DFT results

TiRu7 [Fm-3m]; GGA-PBEsol (remark: without LO-TO splitting); ω$_{max}$(Γ) 229 cm⁻¹
ordered InP$_{0.8}$Sb$_{0.2}$ [Imm2], (100) biaxial strain, ε = -1.2%; r²SCAN (remark: without LO-TO splitting); ω$_{max}$(Γ) 339 cm⁻¹
MgLuScIn [F-43m]; AM05 (remark: without LO-TO splitting); ω$_{max}$(Γ) 244 cm⁻¹
TmAgSe2 [P-421m]; MACE-MPA-0 (machine-learned potential) (remark: without LO-TO splitting); ω$_{max}$(Γ) 184 cm⁻¹